Simulation summary

Task: estimate the DFT (PBEsol) result for a copper-for-ruthenium substitution (Cu_Ru) in ruthenium boride RuB2 [Pmmn, No. 59] (1 out of 8).
Answer: substitution energy E_sub 2.84 eV